With r2SCAN, we obtain for ZrPtP₂ (P4/nmm) a volume of 16.2 Å³/atom.
With LDA, we obtain for ZnPbTe₂ (I4/mcm) a volume of 27.0 Å³/atom.
With PET-OMat-S (machine-learned potential), we obtain for WS₃ (P4/nmm) (under 4 GPa pressure) a volume of 25.8 Å³/atom.
Calculations on MoW₂Si₆ (C222) ((001)-plane biaxial strain: +1.6%) with PBE yield a volume of 13.9 Å³/atom.